Calculated properties

wurtzite beryllium oxide, Re substitutional on Be (ReBe)
functional: HSE06 hybrid DFT
nearest-neighbour distance d_NN of Re (neighbour: O), charge +1: 1.91 Å
Re displacement from the ideal lattice site, charge state +1: 0.32 Å
nearest-neighbour distance d_NN of Re (neighbour: O), charge 0: 1.97 Å
Re displacement from the ideal lattice site, charge state 0: 0.39 Å
nearest-neighbour distance d_NN of Re (neighbour: O), charge -1: 2.05 Å
Re displacement from the ideal lattice site, charge state -1: 0.40 Å